{"compound": "Ge₃Pd₆Si₃Zr", "space_group": "P6̄m2", "method": "DFT-PBEsol", "formation energy from the elements [eV atom⁻¹]": -0.5}
{"compound": "Co2Cu3", "space_group": "R-3m", "method": "DFT-PBE", "formation energy from the elements [eV atom⁻¹]": 0.1}
{"compound": "C₂NbTa", "space_group": "P6̄", "method": "PET-MAD-S 1.6 (machine-learned potential)", "formation energy from the elements [eV atom⁻¹]": -0.3}
{"compound": "HfN₃VZr", "space_group": "P3m1", "method": "AM05", "remark": "doubtful: it includes the strain energy of another functional's geometry", "formation energy from the elements [eV atom⁻¹]": -1.7}